First-principles data

Crystal & System & Functional & Remark & Result \\
\hline
am-InGaZnO₄ & O atom (bonded to 2 In and 1 Ga; 3.30 Å from the defect) at an O vacancy (charge 0; the missing O was bonded to 3 In and 1 Ga; nearest metals In at 1.7 Å, In at 2.2 Å, Ga at 2.2 Å, In at 2.3 Å and Ga at 3.5 Å) & HSE06 on r²SCAN geometries & such values missed their lab check; a learned potential made the glass; it may ionize in a larger cell & C_Q (e²qQ/h) of ¹⁷O 5.00 MHz \\
amorphous In-Ga-Zn-O (In:Ga:Zn = 1:3:6) & O atom (bonded to 1 Ga and 2 Zn at 1.79 to 1.97 Å) (the higher in coupling of 2 such), non-defective cell, melt-quench realization 2 & r2SCAN meta-GGA & such values missed their lab check; a learned potential made the glass & C_Q (e²qQ/h) of ¹⁷O 4.69 MHz; quadrupolar asymmetry parameter ηQ 0.69 \\